Computed values

DFT (r2SCAN) predicts that tetragonal PdNi₄La₂P₃ (P4̄m2) has a L* value of 73, an a* (CIELAB colour) of 2, a CIELAB b* of 1 and a C* of 2.
DFT (r2SCAN) predicts that Hf4NiC2 (Cmcm) has a L* value of 73, an a* (CIELAB colour) of -1, a CIELAB b* of 7 and a C* of 7.
DFT (r2SCAN) gives monoclinic BiPtMg₃ (P2₁/m) a L* value of 79, an a* (CIELAB colour) of -2, a CIELAB b* of -2 and a C* of 3.
DFT (r2SCAN) gives orthorhombic Cu₂Hf₃Ge₃ (Cmcm) a L* value of 76, an a* (CIELAB colour) of -1, a CIELAB b* of 2 and a C* of 2.
DFT (r2SCAN) predicts that rhombohedral Ag₂F₃ (R3̄c) has a L* value of 26, an a* (CIELAB colour) of 25, a CIELAB b* of 12 and a C* of 28.
DFT (r2SCAN) predicts that monoclinic Ag₇Cu₂Pd₂ (C2/m) has a L* value of 81, an a* (CIELAB colour) of 1, a CIELAB b* of 5 and a C* of 5.
DFT (r2SCAN) predicts that Sc2Ru3Si4 (C2/c) has a L* value of 76, an a* (CIELAB colour) of -1, a CIELAB b* of 2 and a C* of 2.
DFT (r2SCAN) predicts that monoclinic AgCuSr₃ (C2/m) has a L* value of 84, an a* (CIELAB colour) of -1, a CIELAB b* of 7 and a C* of 7.
r²SCAN+rVV10 gives monoclinic TiAgTe₃ (P2₁/m) a L* value of 69, an a* (CIELAB colour) of 6, a CIELAB b* of 8 and a C* of 10.
DFT (r2SCAN) gives trigonal YBa₃Sb₂O₉ (P3̄m1) a L* value of 39, an a* (CIELAB colour) of 5, a CIELAB b* of 0.00 and a C* of 5.
DFT (r2SCAN) predicts that orthorhombic Ni₅SrGe₂ (Immm) has a L* value of 81, an a* (CIELAB colour) of 0.00, a CIELAB b* of 7 and a C* of 7.
DFT (r2SCAN) predicts that cubic RuV₇ (Im3̄m) has a L* value of 81, an a* (CIELAB colour) of 0.00, a CIELAB b* of 3 and a C* of 3.
DFT (r2SCAN) gives hexagonal Pd₂Ni₃La (P6/mmm) a L* value of 81, an a* (CIELAB colour) of 1, a CIELAB b* of 2 and a C* of 2.
DFT (r2SCAN) gives NbRu2Zn (Fm-3m) a L* value of 79, an a* (CIELAB colour) of 2, a CIELAB b* of -4 and a C* of 4.
DFT (r2SCAN) gives Li2Tl (Cmcm) a L* value of 78, an a* (CIELAB colour) of 6, a CIELAB b* of 4 and a C* of 7.
DFT (r2SCAN) predicts that tetragonal RhMnTaTi (P4mm) has a L* value of 77, an a* (CIELAB colour) of 0.00, a CIELAB b* of -3 and a C* of 4.